## GaAlAs2 (Pmc21), (010) surface, 13.8 Å film
PBEsol+D3(BJ) results
remark: doubtful: it includes the strain energy of another functional's geometry
surface energy: 0.97 J/m2